Calculated properties

With LDA, we obtain for a neutral Cl vacancy (site 5 of 5) in La2Cl5At [Pm] (32-atom cell) a net magnetic moment of the simulation cell (spin only) of 1 Bohr magnetons and a largest local spin magnetic moment μ_spin of 0.371 Bohr magnetons.
With TM, we obtain for selenium-site phosphorus (P_{Se}) in Bi₂Pt₃Se₂ [I2₁3, cubic] (site fraction 1/8) a D(E) averaged from about 0.4 eV below to about 0.4 eV above E_F of 0.297 states/eV per atom.
Calculations on Zn₄CdSeTe₄(100) surface [Imm2, orthorhombic] (8.6 Å thick film) with BEEF-vdW (remark: doubtful: it includes the strain energy of another functional's geometry) yield a surface energy per unit area of 0.28 J/m^2.
With WC, we obtain for a neutral missing yttrium atom (v_{Y}) in ScYN₂ [R3̄m, rhombohedral] (28-atom simulation cell) (remark: doubtful: the moment doesn't fit the electron count, so bands are partly filled on this k-mesh) a net magnetic moment of the simulation cell (spin only) of 1.454 Bohr magnetons and a largest local spin magnetic moment μ_spin of 0.187 Bohr magnetons.
With HSE06, we obtain for the (100) surface of Rb2AgVSe4 [Fddd] (5.9 Å film) a net magnetic moment μ of 0.12 Bohr magnetons per atom.
Calculations on MoZr₂B₆(101̄0) surface [P6/mmm, hexagonal] (13.9 Å thick film) with HSE06 yield a D(E) averaged from about 0.2 eV below to about 0.2 eV above E_F of 0.220 states/eV per atom.
Calculations on V substituting for Cr in BaCrO4 [Pnma] (1 in 8) with r²SCAN yield a substitution energy of 0.18 eV.
With r²SCAN, we obtain for a neutral Si-on-N antisite (next to 1 Ge) in Sn3GeSi2N8 [R3m] (28-atom cell) (remark: doubtful) a net magnetic moment of the simulation cell (spin only) of 0.250 Bohr magnetons and a largest local spin magnetic moment μ_spin of 0.034 Bohr magnetons.
With HSE06, we obtain for a neutral tantalum-on-titanium antisite (Ta_{Ti}) in TiTa₂C₃ [Pmmm, orthorhombic] (48-atom simulation cell) a D(E) averaged from about 0.4 eV below to about 0.4 eV above E_F of 0.262 states/eV per atom.
With HSE06, we obtain for copper-site tin (Sn_{Cu}) in Cu₂SiS₃ [Cmc2₁, orthorhombic] (site fraction 1/12) a calculated widest DOS gap near the Fermi level E_F of 0.854 eV, a calculated energy gap between occupied and unoccupied states of 0.854 eV, a net magnetic moment of the simulation cell (spin only) of 1 Bohr magnetons and a largest local spin magnetic moment μ_spin of 0.209 Bohr magnetons. Experimentally, undoped Cu2SiS3 (phase not stated) has a band gap of 2.56 eV.
Calculations on Bi₂Pd₅Sr(001) surface [Immm, orthorhombic] (11.5 Å thick film) with r²SCAN yield a work function of 4.36 eV.
With rSCAN, we obtain for PbSnSSe [R-3m] (remark: doubtful: it includes the strain energy of another functional's geometry) a formation energy of -0.54 eV per atom.